formula & system & theory & Bader charge q of the lithium atom [e] & net Bader charge of all ligands [e] & displacement of the Li atom away from the surface [angstrom] & shortest bond length between the Li atom and the surface [angstrom] & remaining surface coordination of the Li atom, ligands excluded \\
\hline
LiF(100) & top Li atom (originally bonded to 5 F) carrying 1 NMe2 (the surface has 1 F fewer), 1.18 nm² surface cell & r2SCAN+rVV10 & 0.91 & -0.89 & 0.23 & 2.01 & 4 \\